SG4 predicts that Hf$_6$Sn$_2$Ge(10-10) surface [P-62m] (thickness t = 6.5 Å) (remark: doubtful: it includes the strain energy of another functional's geometry) has a surface energy σ of 2.09 J/m².